Within r2SCAN+rVV10, a freestanding (110)-oriented HfO$_2$ thin film 8 cation layers thick, cut from the ferroelectric orthorhombic Pca2_1 phase (polarization axis c, -1.5% applied biaxial strain, adsorbate-free) (remark: not checked against measurements) is found to have a bulk stress σ$_{xx}$ at the same strain (x along the 4.96 Å in-plane cell edge, tension positive) of -7.01 GPa, an in-plane σ$_{bulk}$ perpendicular to the 4.96 Å cell edge at the same strain (σ > 0 in tension) of -7.79 GPa, a magnitude of the in-plane shear stress along the 4.96 Å cell edge in the bulk crystal at the same strain of 0.02 GPa, a surface excess stress parallel to the cell edge of length 4.96 Å (positive values indicate tension) of -2.96 N/m, a transverse surface stress (90° to the 4.96 Å cell axis, tensile > 0) of 0.90 N/m and a shear surface stress along the 4.96 Å cell edge (absolute value) of 0.01 N/m.

Within PBE0-D3(BJ)//ωB97X-D3(BJ), the reactant complex of the gas-phase oxidative addition PtCl2(CO) + Si2H6 → Pt(SiH3)2Cl2(CO) (singlet) (remark: not checked against measurements) is found to have a H − H(separated reactants) at 298 K of -141.4 kJ mol⁻¹.

a bilayer of H-MoSTe (S-Mo-Te from the bottom) on MoSe2 in AbA AbA stacking (bottom-up stacking notation, uppercase anions, strained into a commensurate 1×1 cell) was studied in r2SCAN+rVV10 (remark: not checked against measurements), where its energy relative to AbA BcB stacking equals 82.57 meV per unit cell, its d$_{int}$ (distance between the layers' facing atomic planes) equals 3.757 angstrom and its potential step (top vacuum minus bottom vacuum) equals 1457.8 mV.

Within HSE, F on N's site next to O on N's site in wurtzite GaN [P63mc] (in its lowest form at each charge) (remark: the pair may not be bound; not checked against measurements) is found to have a change in defect formation energy at -1.5% volumetric strain under hydrostatic deformation, charge state +3, Fermi level at the VBM of 165 meV, a change in defect formation energy at +1.5% volumetric strain under hydrostatic deformation, charge state +3, Fermi level at the VBM of -165 meV, a strain-induced shift in formation energy under -2% in-plane biaxial strain on (001), q = +3, E$_F$ = E$_{VBM}$ of 530 meV, a strain-induced shift in formation energy under +2% in-plane biaxial strain on (001), q = +3, E$_F$ = E$_{VBM}$ of -150 meV, a strain-induced shift in formation energy for the lowest-energy defect orientation, uniaxial stress along [100], -1% strain, q = +3, E$_F$ = E$_{VBM}$ of 198 meV and a strain-induced shift in formation energy for the lowest-energy defect orientation, uniaxial stress along [100], +1% strain, q = +3, E$_F$ = E$_{VBM}$ of 11 meV.

An O atom (neighbours Ga at 1.85 Å (which has 4 O), Zn at 2.11 Å (4 O), Zn at 2.14 Å (4 O), In at 2.17 Å (6 O)) in amorphous form of InGaZnO$_4$ (sample 2, generated by quenching, no defect introduced, smeared by 1 eV, energy axis anchored to the peak position measured for ZnO) was studied in r2SCAN with a full core hole (remark: such values missed their lab check; a learned potential made the glass), where its leading-edge position of the O K-edge XAS at σ$_{abs}$ = 0.25 Mb equals 532.64 eV, its O K-edge XAS centroid (528–548 eV) equals 538.15 eV, its photon energy of the 1st of 2 absorption maxima at the oxygen K edge equals 534.4 eV and its energy position of oxygen K-edge XANES peak 2 of 2 equals 538.0 eV.

An In atom (bonded to 5 O; 2.73 Å from the defect) at an O vacancy (charge 0; the missing O was bonded to 3 In and 1 Zn; nearest metals Zn at 1.9 Å, In at 2.1 Å, In at 2.2 Å, In at 2.7 Å and Zn at 3.3 Å) in a-In-Zn-O (cation ratio In:Zn = 1:1) was studied in r²SCAN (remark: such values missed their lab check, which had only other elements; a learned potential made the glass; the structure isn't a minimum in HSE06; it may ionize in a larger cell), where its indium-115 quadrupolar coupling C_Q equals -267 MHz and its EFG asymmetry parameter η equals 0.47.

Within transition-state theory on ωB97M-V//PBE0-D3(BJ), the gas-phase reaction SiH2Me2 + NH3 → SiHMe2(NH2) + H2 (remark: not checked against measurements; the barrier from the reactants' complex may be much higher) is found to have a log10 of the effective first-order rate constant in s⁻¹ for 100 Pa of coreactant at 200 °C of -15.8, a log10 of the effective first-order rate constant in s⁻¹ for 100 Pa of coreactant at 300 °C of -12.6 and a log10 of the effective first-order rate constant in s⁻¹ for 100 Pa of coreactant at 400 °C of -10.3.

A C$_{\mathrm{i}}$ center in zinc-blende GaAs [F$\bar{4}$3m] (charge 0, spin 1, about Cs symmetry, nucleus: C with 1 As at 1.84 Å and 2 Ga at 1.97 Å, part of the defect and with the most spin) was studied in r2SCAN on HSE06 geometries, where its Voronoi spin population of the atom equals 0.792 electrons.

A V$_{\mathrm{Al}}$ center in α-Al$_2$O$_3$ (charge +3, spin 2, about C1 symmetry, nucleus: O with 4 Al at 1.89 to 2.05 Å, 4.46 Å from the atom with the most spin) was studied in HSE (remark: a lower, rearranged state exists; the state is in doubt; the ground state is unsure), where its site-projected net spin of p character (PAW sphere) equals 0.217 electrons.

a free-standing SnO$_2$(101) thin film (rutile, P42/mnm, 10 cation layers) (unpassivated) was studied in r2SCAN+rVV10 (remark: not checked against measurements), where its E$_{surf}$ (mean of both faces) equals 1.93 J/m^2, its energy above the bulk P42/mnm rutile phase equals 327.7 meV per cation and its magnitude of the vacuum-level step across the film equals 0.00 eV.

Within LAK on r2SCAN geometries, 4H-SiC (P63mc) doped with 7.6×10²⁰ cm⁻³ Sb (1.56% of the Si sublattice) (neutral dopant in a periodic supercell, hexagonal site with 4 C neighbors, undoped r2SCAN lattice parameters, 3m site symmetry, without SOC) (remark: not checked against measurements; another form is close in energy, and other methods may prefer it) is found to have a Fermi energy measured from the bottom of the conduction band of 0.278 eV.

Within ωB97M-V//r2SCAN+rVV10, the reaction Hf(acac)4* → Hf vacancy + Hf(acac)4(g) at a top Hf atom (originally bonded to 6 F) on amorphous HfF4 (1.39 nm² cell) (remark: not checked against measurements; a state may be metastable; crowded by its periodic images; includes a rearrangement of the surface; one site of one small amorphous model) is found to have a desorption energy (E$_{des}$) of the etch product of 3.08 eV.